Calculated properties

Q: What does RPBE-D3//r2SCAN+rVV10 give for EtOH adsorbed on bare MgO(100) (coverage 0.71 per nm², intact)?
A: The adsorption energy E_ads (negative = exothermic) is -0.74 eV.

Task: estimate the r2SCAN+rVV10 result for the reaction AsH2C(CH3)3(g) → AsHC(CH3)3* + H* (dissociative adsorption; AsHC(CH3)3 goes to the In atom and H to the P atom) at the two atoms of one dimer (bare In and bare P) on bare InP (001) slab with a mixed-dimer 2×4 reconstruction (2.77 nm² cell) (remark: this method missed its lab check on barriers).
Answer: transition-state energy relative to the adsorbed state 1.00 eV, transition state energy with respect to the isolated reactants 0.10 eV, reverse barrier 1.24 eV and max(Ej − Ei) over all states i and later states j of the reaction path 1.00 eV

Task: estimate the r2SCAN+rVV10 result for a surface Si atom (bonded to 4 Ni and Si, and to C and Co of the adsorbate; 0.1 Å above the adsorbate-free surface's top heavy atom) beside intact adsorbed CoCp(CO)2 on bare NiSi(010), in the setting Pnma, whose b is the shortest axis (coverage 0.89 per nm²) (remark: the thin slab distorts; the surface is metastable, as it has a lower form; partly dissociated, with a bond stretched by over 18%; a bond of the surface opens).
Answer: length of the shortest silicon–nickel bond 2.32 Å, Si-Ni bond length (max) 2.37 Å, Si–Si bond length 2.52 Å, d(Si–C_ads) 1.98 Å and d(Si–Co_ads) 2.44 Å

Task: estimate the r2SCAN-D4//PBE0-D3(BJ) result for the gas-phase reaction Sc(SiMe3)3 → Sc(SiMe3)2 + SiMe3 (remark: not checked against measurements).
Answer: ΔH_diss(298 K) of the bond 196.0 kJ mol⁻¹

Task: estimate the ωB97M-V//r2SCAN+rVV10 result for AlMe2Cl adsorbed on bare α-Al2O3(1-102) (coverage 0.82 per nm², intact) (remark: not checked against measurements).
Answer: adsorption energy relative to half a free dimethylaluminium chloride molecule, [AlMe2Cl]2 -2.42 eV

Q: What does transition-state theory on rev-vdW-DF2//r2SCAN+rVV10 give for the etch step (*GeH)(*Si)2SiH + HCl(g) → (*GeH)(*Si)SiHCl + *SiH (HCl breaking the Si-Si back bond) on (100) surface of Si0.5Ge0.5 in the 2×1 reconstruction with one H at each end of every dimer (at the Si that starts bonded to H at 1.49, Si at 2.35, Si at 2.36 and Ge at 2.46 Å, whose 2.36 Å bond breaks, 1.22 nm² cell) (remark: r2SCAN+rVV10 missed its lab check on barriers; a lower path may exist; one random arrangement of the alloy)?
A: The log10 reaction rate (s⁻¹ per free site, from gas, 1 Torr, 25 °C) is -14.5, the log10 reaction rate (s⁻¹ per free site, from gas, 1 Torr, 250 °C) is -6.9, the log10 reaction rate (s⁻¹ per free site, from gas, 1 Torr, 600 °C) is -2.7, the log base 10 of the per-second reaction rate constant of the adsorbed species at 25 °C is -8.0 and the log base 10 of the per-second reaction rate constant of the adsorbed species at 250 °C is 0.5.

Q: What does rev-vdW-DF2 give for CHCHCHCHCH* → CHCHCHCH* + CH* on the Si-terminated (10-11) surface of hexagonal MoSi2?
A: The TS bond distance of the cleaving C–C bond is 2.00 Å, the imaginary frequency of the transition state (magnitude, rigid slab) is 418 cm^-1, the net adsorbate charge at the transition state from Bader analysis is -3.05 e and the ΔE_ZPE‡ for the forward reaction is -0.09 eV.

Q: What does r2SCAN+rVV10 give for the reaction O-H* + MoO2Cl2 → O-MoO2Cl* + HCl at a full inhibitor layer of butylphosphonic acid (bound by BuPO3H2 + OH* → PC4H10O3* + H2O; 0.7 per nm²) on methylated amorphous SiO2 (a model of SiOCH), with 2.8 Si-CH3 and 1.4 OH per nm² (1.45 nm² cell) (remark: an unconfirmed saddle; one patch of a glass that a learned potential made; the slab may have a lower form)?
A: The length of the reacting H–Cl bond in the transition-state structure is 1.45 Å, the length of the reacting Mo–O bond in the transition-state structure is 2.02 Å, the length of the reacting O–H bond in the transition-state structure is 1.33 Å and the length of the reacting Mo–Cl bond in the transition-state structure is 2.78 Å.

Task: estimate the rev-vdW-DF2 result for Al(acac) adsorbed on Rh(211) (acac: acetylacetonate) (remark: this method missed its lab check).
Answer: ΔE_form (ref. Al(s), CH4(g), H2O(g), H2(g)) 0.66 eV

Q: What does HISS + one-dimensional multiphonon theory with HSE06 coupling give for the N_O defect in monoclinic hafnium oxide (space group P21/c) (on the O site with 3 Hf neighbours at a mean 2.08 Å, net spin 1 μB at charge +2 and 0 μB at charge +1, in a metastable form at charge +2) (remark: one charge is never the lowest (negative U); the host also self-traps holes; such values missed their lab check badly, and real capture can be far faster)?
A: The direct MPE hole capture cross section at 300 K (initial charge +1) is 1.7e-18 cm².

Q: What does ωB97M-V//ωB97X-D3(BJ) give for gaseous PdF2⁺ (quartet, cation of: palladium difluoride) (remark: a ground state's spin is unsure)?
A: The electronic spin-state splitting E_doublet − E_quartet is 0.04 eV.

Task: estimate the GGA-PBEsol result for the band of the antisymmetric Si-H stretch of SiH2 bonded to Si (mixed with the Si-H stretch of SiH2 bonded to Ge and Si; one mode per cell) at the reacting site after the step Si2H6(g) → Si2H5* + H* (at the two atoms of one dimer (bare Si and bare Ge)) on clean Si(001)-2×1 (2.4 nm² cell) (remark: the product may have lower forms).
Answer: average length of the stretching bonds 1.502 Å

Task: estimate the RPBE//rev-vdW-DF2 result for the decomposition of adsorbed SiH2N(C(CH3)(NCH(CH3)2))(CH(CH3)2) to adsorbed SiHN(C(CH3)(NCH(CH3)2))(CH(CH3)2) and an adsorbed hydrogen atom on the silicon-terminated (111) surface of NiSi2 (remark: not checked against measurements).
Answer: reaction energy with each species adsorbed separately -0.10 eV

Q: What does r2SCAN+rVV10//rev-vdW-DF2 give for CH2NH2 on Ru(0001) (remark: the same calculation in rev-vdW-DF2 missed its lab check)?
A: The E_form (ref. CH4(g), NH3(g), H2(g)) is 0.05 eV.

Q: What does rev-vdW-DF2//r2SCAN+rVV10 give for the reaction Y* + 3 F* + Al(CH3)3(g) → Y vacancy + YF2(CH3)(g) + AlF(CH3)2(g) at a top Y atom (originally bonded to 8 F) on YF3(010) (1.66 nm² cell) (remark: r2SCAN+rVV10 missed its lab check on which materials etch)?
A: The overall reaction energy per removed atom is 6.17 eV.

Q: What does r2SCAN + spin-orbit coupling + Boltzmann transport with a constant mean free path give for La2CuGe6 (space group Amm2) (r2SCAN structure, axes b < a < c) (remark: the same calculation in r2SCAN missed its lab check; so anisotropic that a polycrystal's value can lie far from the mean)?
A: The initial slope dρ_H/dB of the ordinary Hall resistivity for B ∥ a at 295 K (negative if electron-like) is 7.82 ×10⁻¹⁰ m³/C, the 295 K ordinary Hall coeff. (low field, B along b, − for electrons, + for holes) is 14.5 ×10⁻¹⁰ m³/C, the low-field ordinary Hall coeff. (295 K, B ∥ c, n-type negative) is 8.33 ×10⁻¹⁰ m³/C and the ordinary RH at 295 K (low-field limit, directional average, negative if electron-like) is 10.2 ×10⁻¹⁰ m³/C.

Task: estimate the RPBE ΔSCF on r2SCAN+rVV10 geometries result for a Cl atom (in Cl2Sn; bonded to Sn, and to Ru of the surface) of reacted SnCl4 (split into Cl2Sn (on Ru) and 2 × Cl (on Al and Ru)) on clean RuAl(110) (coverage 1.00 per nm²) (remark: not checked against measurements; other products may be lower).
Answer: Cl 2p3/2 XPS chemical shift referenced to Cl bonded to Sn in the free SnCl4 molecule after addition of the adsorbate-free surface's work function -3.20 eV

Task: estimate the spin-polarized r2SCAN+rVV10 on geometries relaxed without spin result for a short-circuited LaNiO3/BaTiO3/LaNiO3 (001) capacitor with a tetragonal P4mm film and NiO2-terminated electrodes (17 cation planes thick, ending in BaO, cubic perovskite LaNiO3 strained to fit the film, abrupt single-domain model) (remark: the same calculation in r2SCAN+rVV10 missed its lab check; sensitive to spin; a band edge is near the Fermi level in r2SCAN+rVV10, so carriers may spill into the film; includes any change in the interface's bonding).
Answer: electron barrier change ΔΦn upon polarization switching (away from the electrode minus toward it) 0.76 eV

Q: What does r²SCAN give for an O atom (bonded to 3 In; 3.49 Å from the defect) at an O vacancy holding two H (charge +2; as one H on metal and a hydroxyl; the missing O was bonded to 1 In, 1 Ga and 2 Zn; nearest metals Zn at 1.8 Å, Zn at 2.0 Å, Ga at 2.2 Å, In at 2.9 Å and Zn at 3.3 Å) in amorphous phase of In-Ga-Zn-O with 2:1:2 cation stoichiometry (remark: not checked against measurements; a learned potential made the glass; without the cell's charged background, about 0.2 eV higher per unit of positive charge; with the core hole its sign may differ)?
A: The O 1s XPS binding energy shift (initial-state approximation) referenced to the mean of all O sites in the defect-free film is -0.32 eV and the change in the atom's initial-state O 1s binding energy on introducing the defect is -0.01 eV.

Q: What does r2SCAN+rVV10//rev-vdW-DF2 give for the surface reaction CCHCC(C)O_ads → CCHC_ads + CCO_ads over Ir(211) (remark: not checked against measurements)?
A: The reaction energy with each species adsorbed separately is -0.46 eV.

Q: What does r2SCAN ΔSCF on r2SCAN+rVV10 geometries give for a C atom (in C4H10N; bonded to 3 H and C, and to Ti of the surface) of reacted Ta(NtBu)(NEt2)3 (split into C12H29N3Ta (on Si and Ti) and C4H10N (on Si and Ti)) on pristine C54 TiSi2(001) (coverage 0.64 per nm²) (remark: its lab check passed, but had no case like this; the thin slab distorts; the surface is metastable, as it has a lower form; other products may be lower)?
A: The C 1s core-electron binding energy (CEBE) from EF on a scale anchored to one measured line is 285.30 eV.

Q: What does PBE0-D3(BJ) on r2SCAN+rVV10 geometries give for the reaction P-O + H2 → P-H + H-O of one molecule with one P-O bond in PSG with a cation fraction P/(P + Si) of 1/9 (model Si32P4O74) (at one 1.58 Å bond picked for a low transition state, with the attacked P bonded to 4 O, and the leaving O to 1 P and 1 Si at an angle of 143° to the bond) (remark: the same calculation in r2SCAN+rVV10 missed its lab check on reaction energies; the glass is a bond-switching model)?
A: The ΔE_rxn (vs. free molecule + empty glass, negative = favourable) is -0.07 eV.

Q: What does RPBE//rev-vdW-DF2 give for the reaction between adsorbed Rh(CH3CH(CH2)CH3)Cl2 and adsorbed atomic hydrogen giving adsorbed RhCl2 and CH3CH(CH3)CH3 on the (110) surface of RhAl terminated by aluminum and rhodium?
A: The E_act vs. separately adsorbed reactants is 0.82 eV.

Q: What does LDA on PBEsol geometries give for amorphous W36Si54N10 (melt-quenched) (remark: a learned potential made the glass)?
A: The Fermi-level density of states is 0.39 states/(eV atom).